Computed values

We ran r2SCAN on a neutral gallium vacancy defect (5-fold site) in Ba<sub>2</sub>Zn<sub>4</sub>Ga<sub>3</sub>Ge (#21) (30-atom cell, from the pure elements) and found that its defect formation energy is 1.49 eV.